DFT results

adsorbed layer of N atoms on Rh(100), 1.16 nm² cell; RPBE//rev-vdW-DF2 (remark: the surface itself rearranges); integral formation energy per adsorbate at 8.6 nm⁻², referred to gaseous N₂: 0.18 eV; integral formation energy per adsorbate at 10.3 nm⁻², referred to gaseous N₂: 0.41 eV; integral formation energy per adsorbate at 12.0 nm⁻², referred to gaseous N₂: 0.62 eV; integral formation energy per adsorbate at 13.8 nm⁻², referred to gaseous N₂: 0.76 eV